First-principles data

Q: What does r2SCAN give for a Sn contact on Si(001)?
A: The interface energy E_int is 0.65 J/m².

Q: What does r2SCAN+rVV10 with HSE06 band edges give for Pm-3m PrHg(110) on Cmcm AgCuS(010) (remark: this method failed a lab check: a barrier's change between two metals on one substrate; 4f levels left out)?
A: The φ_Bn is 0.60 eV and the φ_Bp is 0.53 eV.